Compound & Space group & System & observed & Method & Remark & Result \\
\hline
CaSnAs2 & I-42d & - & - & vdW-DF-cx & doubtful: it relaxed to a cell whose proportions differ from the given one's by over 8% & volume 28.3 Å³/atom \\
ZrWO4 & Cmmm & - & - & HSE06 & - & density of states within about 0.2 eV of the Fermi level 0.369 states/eV per atom \\
NbTaAsP & Pc & - & - & r2SCAN & - & shortest distance from P to its first shell of neighbours 2.547 Å; longest distance from P to its first shell of neighbours 2.602 Å \\
CoAuNa2O4 & Cm & -0.75% equibiaxial strain in (100) & - & HSE12s & - & volume 13.9 Å³/atom \\
Al2PdY & Cmcm & - & - & r2SCAN & - & calculated band gap 0.00 eV \\
cesium platinide & Fm-3m & - & - & HSE06 & - & calculated smallest direct gap 2.258 eV \\
Zn2RhCoHf8 & I4/mmm & - & - & LDA & doubtful: it includes the strain energy of another functional's geometry & formation energy -0.29 eV/atom \\
Ga2SbS4 & I4/m & - & - & LDA & - & density of states within about 0.2 eV of the Fermi level 0.552 states/eV per atom \\
zinc-blende AlAs & F-43m & - & cohesive energy 3.78 eV per atom (bulk 3D crystal) & AFQMC & - & cohesive energy 3.884 eV/atom \\
P2Te5 & Fdd2 & - & - & PBEsol & - & formation energy 0.21 eV/atom \\
Zn2LiNaCs2Se4 & C222 & - & - & r2SCAN & - & hole mass (harmonic mean over directions) 0.724 m_e \\
Mg3CdRh2 & Cmmm & - & - & r2SCAN & - & calculated band gap 0.00 eV \\
Ca2GeTe2F2 & P-4m2 & - & - & PBEsol+SOC & without LO-TO splitting & highest zone-center phonon 289 cm-1 \\
LuSbTe & I4/mmm & - & - & HSE06 & - & volume 27.2 Å³/atom \\
Ba2CoGa & R3m & +1% uniaxial strain along [11-20] & - & r2SCAN & without LO-TO splitting & highest zone-center phonon 186 cm-1 \\
Hf2SiGe & Amm2 & - & - & MN12-L & - & density of states within about 0.2 eV of the Fermi level 0.265 states/eV per atom \\
RbAsS2 & Cc & ε_biax = +2% in the (010) plane, all other strains zero & - & PBEsol & - & calculated smallest direct gap 1.993 eV \\
HgAu2SiSe4 & I-42m & - & - & PBEsol & - & highest zone-centre vibration of the computed cell 369.1 cm⁻¹ \\
Ca2Rh3 & Immm & - & - & r2SCAN & - & formation energy -0.37 eV/atom \\
L12 PtNi3 & Pm-3m & +1% biaxial strain in the (001) plane & - & MEAM (force field) & without LO-TO splitting & highest zone-center phonon 276 cm-1 \\
Mg2CaH6 & P4/mmm & - & - & PET-OMAD-S (machine-learned potential) & without LO-TO splitting & highest zone-center phonon 1742 cm-1 \\
SnZnBeSiAs4 & I-4 & - & - & r2SCAN & - & hole mass (harmonic mean over directions) 0.172 m_e \\
BaMnZnF6 & P312 & - & - & LDA+U & - & magnetic moment 0.56 μB/atom \\
AlZnAsO & Pca2_1 & - & - & r2SCAN+D3(BJ) & - & hole mass (harmonic mean over directions) 0.666 m_e \\